crystal, system, theory, remark, average Fermi velocity [×10⁵ m/s]
antiperovskite La₃InN, r2SCAN-optimized geometry, r2SCAN + SOC, "without dispersion, so weakly bound layers or chains may lie too far apart", 4.79